Computed values

Compound; Theory; Remark; Molar reaction enthalpy ΔrH at T = 298 K [kJ mol⁻¹]; ΔG of reaction at 100 °C and 1 bar [kJ mol⁻¹]; ΔG of reaction at 200 °C and 1 bar [kJ mol⁻¹]; ΔG of reaction at 300 °C and 1 bar [kJ mol⁻¹]; ΔG of reaction at 400 °C and 1 bar [kJ mol⁻¹]
MoO2F + HF abstraction channel of the gas-phase H + MoO2F2 reaction; ωB97M-V//ωB97X-D3(BJ); this method missed its lab check on transition metals' reaction enthalpies; -22.5; -42.3; -47.2; -51.9; -56.3